| crystal | space group | theory | remark | electron effective mass [m₀] |
|---|---|---|---|---|
| WMoS2Se2 | Cm | GFN1-xTB (tight binding) | doubtful: it relaxed to a cell whose proportions differ from the given one's by over 8% | 1.17 |